Calculated properties

formula	space group	system	functional	remark	result
m-ZrO₂	-	lead-for-zirconium substitution, charge -1, spin 1/2, about C1 symmetry, nucleus: O with 2 Zr at 1.99 to 2.10 Å and 1 Pb at 2.17 Å, 2.17 Å from the atom with the most spin	HSE06	this charge is never the stable one	smallest-magnitude principal value of the ¹⁷O hyperfine tensor -44.3 MHz; intermediate-magnitude principal value of the ¹⁷O hyperfine tensor -44.6 MHz; ¹⁷O principal hyperfine coupling constant (largest in magnitude) -93.5 MHz; core-polarization contribution to the ¹⁷O isotropic hyperfine coupling constant 13.3 MHz
thermal ALD of TiSi on Si-terminated TiSi(210) (axes b < c < a) from TiCpCl3, then SiHCl3, then H2	-	doses: 10 Pa for 2 s then 100 Pa for 10 s then 100 Pa for 10 s, with 5 s purges	a mean-field microkinetic model on RPBE//rev-vdW-DF2 (worse than guessing on published processes)	this model missed its lab check; the model has no sink for the precursor's carbon, so any that stays limits growth; some by-products' volatility is assumed; etching; that may be false, as this functional puts deposition too far uphill; the amount may depend on the film's assumed reach; etching may be this functional's error	net Si growth per cycle at 400 °C -7.5 atoms/nm²; net Ti growth per cycle at 400 °C -7.5 atoms/nm²
H atom transfer from adsorbed CHNH₂ to the Al-terminated NiAl(100) surface, leaving CHNH*	-	-	rev-vdW-DF2	this method missed its lab check	energy barrier for the surface reaction from the adsorbed initial state 0.87 eV
CHNH* on Al-terminated D0₂₃ (tI16) ZrAl₃(110)	-	-	rev-vdW-DF2	this method missed its lab check	formation energy E_f with respect to gaseous CH₄, NH₃ and H₂ 0.92 eV
hydroxylated alpha-Al₂O₃ (0001) carrying 15.3 × 10¹⁴ bridging OH/cm²	-	band of the Si-N stretch of N bonded to two C and Si (one mode per cell) at the reacting site before the step O-H* + O-SiMe2(NMe2)* → (O)2SiMe2* + HNMe2 (earlier: SiMe2(NMe2)2 binds at O-H and loses NMe2 as HNMe2), supercell cross-section 1.4 nm²	rev-vdW-DF2	not checked against measurements; less sure, as it couples to atoms that were held	absolute IR intensity A per cell (E-field perpendicular to the surface) 0.1 km/mol
diamond cubic Si	-	complex formed by manganese in an interstitial position and a substitutional gallium dopant, charge 0, spin 2, about Cs symmetry, nucleus: Si with 4 Si at 2.36 to 2.42 Å and 1 Mn at 2.74 Å, 2.74 Å from the atom with the most spin	r2SCAN on HSE06 geometries	the isotropic part lacks core polarization	isotropic ²⁹Si hyperfine parameter A_iso -3.99 MHz; ²⁹Si dipolar hyperfine coupling T (A∥ = a_iso + 2T) -1.73 MHz
Si₂N₂O	Cmc2₁	complex formed by antisite nitrogen on the oxygen sublattice and a carbon-for-nitrogen substitution, charge -1, spin 1/2, about C1 symmetry, nucleus: Si with 4 N at 1.62 to 1.77 Å, 4.38 Å from the atom with the most spin	r2SCAN on HSE06 geometries	-	integrated spin magnetization in the atom's Voronoi volume 0.011 electrons
gas-phase dissociation Pt(CO)3(NMe3) → Pt(CO)2(NMe3) + CO	-	-	PBE0-D3(BJ)//ωB97X-D3(BJ)	not checked against measurements	bond strength (BDE, 0 K) 0.87 eV
bixbyite In2O3	Ia-3	Zr on In's site next to a vacancy of In, charge -1, spin 1/2, on the In site with 6 O at a mean 2.18 Å and the In site with 6 O at a mean 2.19 Å, about C1 symmetry, nucleus: In with 6 O at 2.12 to 2.22 Å, 2.16 Å from the atom with the most spin	HSE06	this charge is never the stable one; the isotropic part lacks core polarization	smallest-magnitude principal component of the indium-115 hyperfine interaction -116 MHz; ¹¹⁵In A-tensor principal component (middle in magnitude) -120 MHz; ¹¹⁵In hyperfine A-tensor eigenvalue with the largest absolute value -124 MHz
reaction MoCp2Cl2(g) + 2 CH3CH(CH3)OH(g) → Mo(s) + 2 CpH(g) + 2 CH3C(CH3)O(g) + 2 HCl(g)	-	-	ωB97M-V with measured sublimation enthalpies	this method missed its lab check	reaction enthalpy at 298 K 1.67 eV
wurtzite GaN	-	molybdenum in an interstitial position, charge +3, spin 3/2, about Cs symmetry, nucleus: Ga with 4 N at 1.82 to 2.21 Å, 1 Mo at 2.48 Å and 1 Ga at 2.62 Å, 2.48 Å from the atom with the most spin	HSE06	the isotropic part lacks core polarization	A_iso(⁶⁹Ga) -20.6 MHz; axial hyperfine coupling constant b of ⁶⁹Ga (with A∥ = a + 2b) 4.46 MHz
amorphous mixed oxide of indium, gallium and zinc in the atomic proportions 2:1:3	-	Ga atom (bonded to 4 O; 3.29 Å from the defect) at interstitial H (charge -1; as a hydroxyl; nearest metals Zn at 2.4 Å, Ga at 2.4 Å, Zn at 2.4 Å, Zn at 2.7 Å and Ga at 3.1 Å)	HSE06 on r2SCAN geometries	such values missed their lab check; a learned potential made the glass; it may ionize in a larger cell; metals trap two of the electrons, and in HSE06 such forms are almost never as stable as charge +1; the sign means little, as η is near 1	nuclear quadrupole coupling constant C_Q of ⁷¹Ga 7.9 MHz
p(2×2) asymmetric-dimer reconstruction of clean Ge(100)	-	C atom (in CH3; bonded to 3 H, and to Ge of the surface; one of 2 alike) of the adsorbed product of the step InMe2* → InMe* + Me* (earlier: InMe3 dissociates at its bond to Me), adsorption density 0.78 nm⁻²	r2SCAN+rVV10	the product may have lower forms	bond length d(C-H) 1.09 Å; adsorbate–surface C–Ge bond length 1.97 Å; vertical offset Δz from the highest non-H atom of the pre-adsorption surface 1.4 Å
Si-N cleavage reaction in silicon nitride wet etching by aqueous OH⁻ (model cluster Si(NH₂)₃-NH₂)	-	no further explicit solvent waters, etchant at 1 M, associative pathway	DLPNO-CCSD(T)/CBS//B3LYP-D4 plus ωB97M-V/SMD solvation	this method missed its lab check; with so few waters the barrier may be far off; ωB97M-V's Si-N barriers are far below those from measured etch rates	activation free energy at 25 °C (largest rise from the reactants or any earlier minimum) 76.5 kJ mol⁻¹; base-10 logarithm of the per-bond Eyring rate in s⁻¹ at 25 °C and an etchant concentration of 1 mol L⁻¹ -0.6
aqueous oxidation of the Si-H bond of Si(OSiH₃)₂(SiH₃)-H (a cluster model of silicon's native oxide) by H₂SO₅	-	3 extra explicit H2O, preassociated etchant at 1 mol/L, multistep oxidation	r2SCAN-D4/SMD//B3LYP-D4	this method missed its lab check	activation free energy at 25 °C (largest rise from the reactants or any earlier minimum) 83.0 kJ mol⁻¹; log10 k (Eyring, per bond, k in s⁻¹, 25 °C, 1 M preassociated etchant) -1.8
amorphous mixed oxide of indium, gallium and zinc in the atomic proportions 1:1:2	-	Zn atom (neighbours O at 1.97, 1.99 and 2.00 Å; H at 1.58 Å; nearest metal Zn at 2.91 Å; 1.58 Å from the defect) at an O vacancy holding one H (charge -1; as H on metal; the missing O was bonded to 1 In, 1 Ga and 2 Zn; nearest metals In at 1.7 Å, Zn at 2.1 Å, Zn at 2.2 Å, Ga at 2.6 Å and Ga at 3.5 Å)	HSE06 ΔSCF on r2SCAN geometries	not checked against measurements; a learned potential made the glass; metals trap two of the electrons, and in HSE06 such forms are almost never as stable as charge +1; without the cell's charged background, about 0.2 eV higher per unit of positive charge	Zn 2p core-level binding energy shift relative to the Zn average in the defect-free film 0.35 eV
Ti₂N	P4₂/mnm	helium in an interstitial position, another low-energy site, He with 4 Ti and 4 N neighbors, 1.93 Å from the nearest ideal Ti lattice position	r2SCAN+rVV10 on rescaled r2SCAN geometries	not checked against measurements	energy relative to the most stable r2SCAN site (He with 4 Ti and 1 N neighbors) excluding zero-point energy 0.01 eV
m-HfO₂	-	complex formed by hydrogen in an interstitial position and the oxygen vacancy, O sublattice position coordinated by 4 Hf atoms, mean separation 2.20 Å, total spin magnetization 1 μB (charge state 0), 0 μB (charge state -1), metastable state of the 0 defect	HISS	one charge is never the lowest (negative U); one vibration describes it poorly; the host also self-traps holes; such values missed their lab check	PL FWHM (0 K, hole capture, initial charge -1) 0.49 eV
AlP	F4̄3m	tensile loading in the [100] direction, uniaxial stress state	r2SCAN	-	Al-P bond length (most elongated bond of this type) under a tensile strain of 0% 2.370 Å; Al-P bond length (most elongated bond of this type) under a tensile strain of 1% 2.373 Å; Al-P bond length (most elongated bond of this type) under a tensile strain of 2.5% 2.378 Å; Al-P bond length (most elongated bond of this type) under a tensile strain of 5% 2.387 Å; Al-P bond length (most elongated bond of this type) under a tensile strain of 7.5% 2.398 Å; Al-P bond length (most elongated bond of this type) under a tensile strain of 10% 2.410 Å
HfZrO₄	Pc	complex formed by an yttrium-for-hafnium substitution and a magnesium-for-hafnium substitution, polar orthorhombic phase, Hf and Zr in alternate (001) planes, charge 0, spin 1/2, about C1 symmetry, nucleus: Hf with 8 O at 2.04 to 2.63 Å, 2.63 Å from the atom with the most spin	HSE06	a lower, rearranged state exists; the isotropic part lacks core polarization	¹⁷⁷Hf Fermi contact hyperfine interaction -10.3 MHz; dipolar ¹⁷⁷Hf hyperfine coupling constant T (A∥ = a_iso + 2T) -0.46 MHz
gas-phase abstraction Ti(CH3)2Cp2 + O → Ti(CH2)(CH3)Cp2 + OH	-	-	PW6B95-D3(BJ)//ωB97X-D3(BJ)	the same calculation in ωB97M-V missed its lab check on activation energies	TS enthalpy relative to isolated reactants (triplet surface, T = 298 K) -19.0 kJ mol⁻¹
an interstitial O2 molecule in amorphous In-Ga-Zn oxide (In:Ga:Zn = 1:3:2)	-	mean over sites beside voids	HSE06	a learned potential made the glass; not checked against measurements; it may sooner change its charge at most sites; a lower hop is often missed; one hop doesn't show how mobile it is; the sites that gave a value needn't be typical	lowest E_m (single O₂ hop, q = 0) 1.86 eV
interstitially incorporated Rh in amorphous ZrO₂	-	average of the lowest-energy sites of the cells	r2SCAN+rVV10 on r2SCAN geometries	not checked against measurements; a learned potential made the glass	(3+/2+) thermodynamic transition level above the valence band edge 1.79 eV; (2+/+) thermodynamic transition level above the valence band edge 2.00 eV; (+/-) thermodynamic transition level above the valence band edge 2.85 eV
SiH₂Cl₂(ads) → SiHCl₂(ads) + H(ads) on TiSi₂(111) (C54 phase, Si termination, I precoverage 5.9 nm⁻²)	-	cell cross-section 1.36 nm^2	optB88-vdW//rev-vdW-DF2	the same calculation in rev-vdW-DF2 missed its lab check on clean surfaces' barriers; the surface itself rearranges; an adsorbed state may be short-lived; the layer has a lower arrangement that the search missed; counts from the reactant's rearranged layer; the top may be too high, as its layer is in a higher form than the reactant's	transition-state energy relative to the separately adsorbed products 0.87 eV
interstitially incorporated Zn in amorphous ZrSiO₄	-	ε_F = E_g/2, referenced to the VBM	HSE06 on r2SCAN geometries	not checked against measurements; a learned potential made the glass	most stable charge state 2 e
the aqueous cleavage of the Ti-N bond of Ti(OOH)(OH)2-NHTi(OH)3 (a cluster model of titanium nitride in peroxide) by H2O2 (keeping its O-O bond)	-	3 further explicit waters, etchant at 1 mol/L, a path on which the metal first binds the new group	r2SCAN-D4/SMD//B3LYP-D4	this method missed its lab check; in ωB97M-V/SMD it lies below a neighboring minimum, so is no barrier from that side; includes the metal's uptake of water; the metal may hold too few waters; forms with a further bridge, which can be much lower, were left out	TS2 free energy referenced to the free reactants (H-transfer step, T = 25 °C) -8.7 kJ mol⁻¹
SiMe3Cl adsorbed on hydroxylated tetragonal SrTiO3(001), SrO-ended, with 3.3 OH that bridge two Sr and 3.3 lattice OH per nm²	-	coverage 0.83 per nm², reacted: split into SiC3H9 (on O) and Cl (on Sr), 1 Si-Cl bond opened	rev-vdW-DF2//r2SCAN+rVV10	not checked against measurements; the real surface's reconstruction is left out; the surface is metastable, as it has a lower form; other products may be lower	reactive chemisorption energy, gas-phase reference (negative = exothermic) -2.12 eV
hexagonal BN	-	beryllium-for-boron substitution, at the measured lattice, charge 0, spin 1/2, about C2v symmetry, nucleus: B with 3 N at 1.41 to 1.47 Å, 3.95 Å from the atom with the most spin, mean of 2 alike	r2SCAN on HSE06 geometries	in a test radical the isotropic part was over 25% off the all-electron value	isotropic component of the boron-11 hyperfine interaction -6.23 MHz; ¹¹B anisotropic hyperfine constant b (A∥ = a + 2b) -0.84 MHz
antiparallel bilayer of GaSe-type InS on ZrSe2 sliding from AbC AccA to AbC BaaB stacking	-	stacking listed bottom to top, anions in uppercase, layers strained to a common in-plane lattice constant	HSE06-D3(BJ) on r2SCAN+rVV10 geometries	not checked against measurements	change in the electrostatic potential jump, upper minus lower vacuum -26.1 mV; switchable 2D polarization (half the absolute change in out-of-plane dipole moment per unit area) 0.115 pC/m
Si0.5Ge0.5(100), with OH on each dimer's Si and H on its Ge, on alternate sides of the row	-	surface Si atom (bonded to O and 2 Ge, and to 2 O of the adsorbate; 0.8 Å below the adsorbate-free surface's top heavy atom) beside intact adsorbed RuO4, coverage 0.82 per nm²	r2SCAN on r2SCAN+rVV10 geometries	one random arrangement of the alloy; at best metastable, as a reacted form is lower; a bond of the surface opens	net Bader charge of the silicon atom in the ground state 2.17 e; Bader atomic charge q(Si) in the core-hole final state, hole charge counted 1.73 e
antipolar orthorhombic (Pbca) HfO2 with uncompensated vacancies on 3.12% of the O sites	-	clamped to the polar phase's (001) plane at -2% biaxial strain, in its own lowest orientation, Hf32O62 cell	PBEsol	not checked against measurements	shortest lattice parameter of the pseudocubic cell 4.914 Å; pseudocubic lattice parameter b_pc, with a_pc ≤ b_pc ≤ c_pc 5.123 Å; max(a_pc, b_pc, c_pc) 5.219 Å
amorphous mixed oxide of indium, gallium and zinc in the atomic proportions 2:3:1	-	O atom (bonded to 1 In and 2 Ga; 2.75 Å from the defect) at an O vacancy holding one H (charge -1; as H on metal; the missing O was bonded to 2 In, 1 Ga and 1 Zn; nearest metals In at 1.7 Å, Zn at 2.2 Å, Ga at 2.3 Å, In at 3.1 Å and Ga at 3.4 Å)	r2SCAN	not checked against measurements; a learned potential made the glass; it may ionize in a larger cell; metals trap two of the electrons, and in HSE06 such forms are almost never as stable as charge +1; without the cell's charged background, about 0.2 eV higher per unit of positive charge; with the core hole its sign may differ	initial-state O 1s core-level shift (CLS) from the mean O binding energy in the defect-free film -0.19 eV; O 1s binding energy shift in the initial-state approximation, relative to the same atom without the defect 0.33 eV